r2SCAN+rVV10 run on Sr2Pd2Bi3 in Cmcm finished: E_f = -0.70 eV/atom
r2SCAN run on Ti2NbMo2 in I4/mmm finished: E_f = -0.07 eV/atom
r2SCAN+D4 run on AsSe2 in #5 finished: E_f = -0.10 eV/atom
r2SCAN run on K4SnO4 in #2 finished: E_f = -1.68 eV/atom
r2SCAN+U run on Y7Cu16FeO32 in #5 finished: E_f = -1.81 eV/atom
r2SCAN run on ScZrGe4 in #38 finished: E_f = -0.61 eV/atom
r2SCAN run on 6H hexagonal perovskite Ba3Cr2MoO9 finished: E_f = -2.78 eV/atom
r2SCAN run on Zr2SnSi3 in #20 finished: E_f = -0.43 eV/atom
r2SCAN run on Y2Fe2Si2B in C2/m finished: E_f = -0.57 eV/atom
r2SCAN+rVV10 run on MgTaO4 in #2 finished: E_f = -2.78 eV/atom
r2SCAN+rVV10 run on hexagonal Laves phase HfAl2 finished: E_f = -0.51 eV/atom
OFR2 run on Rh2Ge in Pnma finished: E_f = -0.44 eV/atom
r2SCAN run on Fe3Ni20B6 in #225 finished: E_f = -0.23 eV/atom
r2SCAN run on matlockite-type SrClF in P4/nmm finished: E_f = -3.61 eV/atom
HSE06 run on Ca2TiO4 in #139 finished: E_f = -3.16 eV/atom
r2SCAN run on Co3PbSn5 in C2/m finished: E_f = 0.12 eV/atom
r2SCAN run on Lu31AlO32(O2)16 in Cm finished: E_f = -3.16 eV/atom
r2SCAN run on Li4PdSn in P3m1 finished: E_f = -0.40 eV/atom
r2SCAN run on Bi3Nb12WO36 in P1 finished: E_f = -2.58 eV/atom
HSEsol run on MgGa2Te2Se2 in C2 finished: E_f = -0.74 eV/atom
r2SCAN run on Ga2Si3O8 in #2 finished: E_f = -2.54 eV/atom
r2SCAN run on Zr8TaV15O56 in #146 finished: E_f = -2.91 eV/atom
r2SCAN run on Zr3Al2N in #213 finished: E_f = -0.97 eV/atom
r2SCAN+rVV10 run on Sb4Te2SeS3 in Pmc21 finished: E_f = -0.21 eV/atom